DFT results

Task: estimate the HSE06 result for a random alloy of MgSiP₀.₇₃₃As₁.₂₆₇ (#122).
Answer: calculated band gap with spin-orbit coupling 1.80 eV and calculated gap bowing 0.22 eV

Q: What does r2SCAN give for a silicon-site vacancy paired with a fluorine-on-oxygen substitution in sinoite (Si₂N₂O) (remark: the host may rearrange around F_O–v_Si(0); v_Si can rearrange into a lower defect)?
A: The binding energy (positive if they attract) (F_O(+1) + v_Si(-1) → F_O–v_Si(0)) is 3.67 eV.